Calculated properties

## SrO₂ [Pa-3, cubic]
r2SCAN+D3(BJ) results
calculated E_gap: 3.7 eV

## Na₂K₂SiO₄ [C2/m, monoclinic]
r2SCAN meta-GGA results
calculated E_gap: 1.0 eV

## Zr₂In₂Ag₂Te₅Se [Pm, monoclinic]
r2SCAN meta-GGA results
remark: doubtful: the gap is so narrow that the bands may be crossed or inverted
calculated E_gap: 0.1 eV

## CaBa₂Sb₂ [P-3m1, trigonal]
HSE12s results
calculated E_gap: 0.6 eV

## HgNa₂Se₂ [I4/mmm, tetragonal], (001) plane strained biaxially by +0.8%
MN15 results
calculated E_gap: 3.2 eV

## Sn6STe5 [P-3m1]
MN15-L results
calculated E_gap: 0.0 eV

## ScInGe₂O₇ [C2, monoclinic]
GW (G0W0@r2SCAN) results
calculated E_gap: 5.2 eV

## Hg₄SSe₃ [R3m, rhombohedral]
r2SCAN meta-GGA results
calculated E_gap: 0.0 eV

## TiYNO₂ [I2₁2₁2₁, orthorhombic]
HSE06 hybrid DFT results
calculated E_gap: 2.5 eV

## Ag₂B₂TeS₂Se [C2, monoclinic]
M08-SO results
calculated E_gap: 4.1 eV

## Ba3WO6 [C2/m]
DFT (PBEsol) results
calculated E_gap: 2.6 eV

## GaPt₂Ag [I4/mmm, tetragonal]
HISS results
calculated E_gap: 0.0 eV

## AlGaS2F2 [Pm]
vdW-DF-C09 results
calculated E_gap: 3.5 eV

## gamma-In₂S₃ [P-3m1, trigonal]
DFT (PBEsol) results
calculated E_gap: 0.7 eV
experimental value: In2S3 (γ, P-3m1): optical gap = 1.44 eV (300 K, Sb-doped, absorption)

## TiYB₄ [P6/mmm, hexagonal]
HSE06 hybrid DFT results
calculated E_gap: 0.0 eV

## Zn₂MgS₃ [P31m, trigonal]
MN12-SX results
calculated E_gap: 3.5 eV